First-principles data

LaMg2Pd2Sn2 (R-3m, No. 166); DFT-r2SCAN; CIE 1976 lightness 70; redness (a*) -3; CIELAB b* (+ yellow, − blue) 0.00; C* value in CIELAB color space 3
Mg14TiZn (P-6m2, No. 187); DFT-r2SCAN; Ti 3d partial density of states at the Fermi level per eV per Ti atom 1.91; Zn 3d partial density of states at the Fermi level per eV per Zn atom 0.004